DFT results

monoclinic ScSeO₃Cl in #11 by DFT-PBEsol -> bulk modulus B0 59 GPa
cubic NbPtGa in #216 by PET-OMAD-S (machine-learned potential) -> bulk modulus B0 165 GPa